Calculated properties

When tetragonal Sc2YN3 (#139) is calculated with PET-MAD-S 1.6 (machine-learned potential), the lowest zone-center optical phonon frequency (negative if imaginary) is 170.8 cm-1.
When WSeTe (P-6m2) is calculated with r²SCAN+D3(BJ), the lowest zone-center optical phonon frequency (negative if imaginary) is 22.31 cm-1.
When tetragonal ordered LaGa0.5In0.5O3 (#123) is calculated with LDA, the lowest zone-center optical phonon frequency (negative if imaginary) is -180.4 cm-1.
We ran PET-OMat-S (machine-learned potential) on trigonal ordered Ga0.625In0.375N (#156) and found that its lowest zone-center optical phonon frequency (negative if imaginary) is 45.50 cm-1.
We ran MACE-MPA-0 (machine-learned potential) on cubic SnCd3Hf4O12 (#204) and found that its lowest zone-center optical phonon frequency (negative if imaginary) is -110.2 cm-1.
We ran PBE on trigonal ordered CuGa0.5Al0.5O2 (#164) and found that its lowest zone-center optical phonon frequency (negative if imaginary) is 62.45 cm-1 and its average high-frequency dielectric constant is 5.642.
When Ge3Sn (P2/m) is calculated with PBE, the lowest zone-center optical phonon frequency (negative if imaginary) is 37.08 cm-1.
When rhombohedral ordered In0.4Ga0.4Al0.2N (#160) is calculated with SevenNet-0 (machine-learned potential), the lowest zone-center optical phonon frequency (negative if imaginary) is -68.30 cm-1.
We ran GFN1-xTB (tight binding) on rhombohedral ordered Sn0.2Ge0.8 (#160) and found that its lowest zone-center optical phonon frequency (negative if imaginary) is 28.00 cm-1.
We ran LDA on tetragonal zirconium silicon sulfide (ZrSiS) (#129) (-1% biaxial strain in the (001) plane) and found that its lowest zone-center optical phonon frequency (negative if imaginary) is 138.5 cm-1.
We ran PBEsol on ZnTe (F-43m) (+1.6% biaxial strain in the (001) plane) and found that its lowest zone-center optical phonon frequency (negative if imaginary) is 180.8 cm-1.
When Pb2ZrTiO6 (Fm-3m) is calculated with PBEsol, the lowest zone-center optical phonon frequency (negative if imaginary) is -141.8 cm-1.